Task: estimate the rev-vdW-DF2 result for solid Cr(C8H10)(CO)3 (C8H10 has SMILES Cc1cccc(C)c1) (molecular solid crystallizing in P21/m, primitive cell containing 2 formula units).
Answer: d_avg(Cr–C) 2.095 Å, minimum intermolecular C–H distance 2.58 Å, minimum intermolecular O–H distance 2.34 Å, minimum intermolecular O–C distance 3.19 Å and minimum intermolecular Cr–C distance 4.18 Å